With PBE, we obtain for ZnScGaO4 (Imma) an E_form of -2.3 eV atom⁻¹.
Experiment gives AsIn (zincblende, F-43m) an electron affinity of 4.9 eV (298 K). Calculations on AsIn(001) surface (Pa-3, no. 205) (11.1 Å thick film) with r2SCAN+D4 yield an electron affinity (EA) of 4.4 eV.
Calculations on the point defect As_C in CGeSi2 (R3m, no. 160) (substituted fraction x = 1/7) with PW91 (remark: doubtful: it includes the strain energy of another functional's geometry) yield a ΔE_sub of -1.0 eV.
With PET-OMat-S (machine-learned potential), we obtain for the neutral point defect V_Na in rock salt INa (Na-rich case, periodic cell with 32 atoms) an energy of formation of 2.3 eV.